Computed values

## ZrFeRhGa (space group F-43m), -0.75% biaxial strain in the (001) plane
hybrid DFT (HSE06) results
remark: doubtful
calculated minimum vertical band gap: 0.813 eV

## GaSc2N3 (space group I4/mmm), at 6 GPa
DFT-PBEsol results
softest optical mode frequency at q = 0 (negative if unstable): 97.43 cm⁻¹